First-principles data

* BaFeSi₃ (space group I4mm, #107), (100) surface, 8.5 Å thick film: DFT (r2SCAN) (remark: doubtful) work function 3.2 eV
* ordered CdS₀.₂₅Se₀.₅Te₀.₂₅ (space group I4̄2m, #121), (100) surface, 15.3 Å thick film: hybrid DFT (HSE06) (remark: doubtful: the cell's symmetry or starting geometry may have kept it from a lower structure) calculated smallest direct gap 1.136 eV
* Mg₃WRh₄ (space group I4/mmm, #139), (100) surface, 4.3 Å thick film: r2SCAN+D3(BJ)-ATM (remark: doubtful: it includes the strain energy of another functional's geometry) surface energy 1.9 J/m²
* Zn₃SSe₂ (space group Cc, #9), (010) surface, 11.8 Å thick film: DFT (r2SCAN) surface energy 0.5 J/m²
* PtNiGe₂ (space group P2₁/m, #11), (010) surface, 5.4 Å thick film: DFT-PBEsol work function 4.7 eV
* Zr₆ZnN (space group P1̄, #2), Bi_{Zr} (13-fold site), 1 of 18 replaced: hybrid DFT (HSE06) density of states within about 0.4 eV of the Fermi level 0.545 states/eV per atom
* ZrNbTiGe₂ (space group Cmmm, #65): DFT (r2SCAN) density of states within about 0.4 eV of the Fermi level 0.589 states/eV per atom, energy of mixing from Zr2TiGe2 and Nb2TiGe2 in the P4/mbm structure 5.832 meV/atom
* HfPd₄Au₄ (space group I4/mmm, #139), (001) surface, 7.8 Å thick film: DFT-PBEsol surface energy 1.8 J/m²
* TiCo₅Al₄ (space group P4/mmm, #123), Al_{Ti} (q = 0), 40-atom supercell, referenced to the pure elements: PET-OMat-S (machine-learned potential) formation energy -0.6 eV
* LaAg₂SnGe (space group I4mm, #107), (100) surface, 4.4 Å thick film: DFT (r2SCAN) mean distance to the nearest neighbour 2.743 Å, distance between the film's outermost nuclei 3.397 Å, shortest distance between two atoms 2.586 Å
* Cu2Te (space group C2/m), S substituting for Te, 1 in 8: r2SCAN+SOC density of states within about 0.4 eV of the Fermi level 0.216 states/eV per atom
* FeCo₂B, (010) slab, ca. 10 Å thick, outermost cobalt exchanged for palladium: DFT (r2SCAN) calculated band gap 0.0 eV
* NbMoNi₂Al₄ (space group P4̄m2, #115), Va_{Al} (q = 0) (next to 4 Al, 4 Nb and 4 Ni), 32-atom supercell, referenced to the pure elements: SevenNet-0 (machine-learned potential) formation energy 1.8 eV
* Mg₄Sc₅Al (space group P4/mmm, #123), Cd_{Mg} (14-fold site), 1 of 16 replaced: DFT (r2SCAN) lattice constant a 3.529 Å, lattice constant c 17.90 Å, mean distance from the doped site to its 14 nearest neighbours 3.278 Å, change in volume per atom -0.398 %
* La5Cu4Zn (space group P4/mmm), (110) surface, 7.6 Å film: hybrid DFT (HSE06) work function 2.9 eV
* Ba3Mg6CuAg2In3 (space group Fmm2): DFT (r2SCAN) (remark: doubtful: it includes the strain energy of another functional's geometry) energy of mixing from BaMg2AgIn and BaMg2CuIn in the I4mm structure -3.758 meV/atom
* cubic perovskite RbCaH₃, Y_{Ca}, 12.5% Y doping: DFT (r2SCAN) (remark: doubtful) net spin moment of the cell 0.333 μB, largest spin moment on one atom 0.053 μB
* IrCoPbO₆ (space group P3̄1m, #162): hybrid DFT (HSE06) net magnetic moment 0.1 μB per atom
* NiRe2O8 (space group P-3m1): r2SCAN+rVV10 formation energy -1.7 eV per atom
* Mg₂LaSi₂ (space group I4/mmm, #139), As_{Si}, 4.17% As doping: rSCAN density of states within about 0.4 eV of the Fermi level 0.393 states/eV per atom
* LaAgInGa (space group F4̄3m, #216), (110) surface, 7.5 Å thick film: HSE12+SOC (remark: doubtful: it includes the strain energy of another functional's geometry) surface energy 0.8 J/m²
* RhAsSe (space group P2₁3, #198): PET-OMAD-S (machine-learned potential) bulk modulus 135 GPa
* Cu₃SbSe₄ (space group I4̄2m, #121), Zr_{Sb}, 1 of 4 replaced: hybrid DFT (HSE06) substitution energy -2.7 eV
* MnCoZn₂ (space group P4mm, #99): DFT (r2SCAN) lattice constant a 3.759 Å, lattice constant c 7.326 Å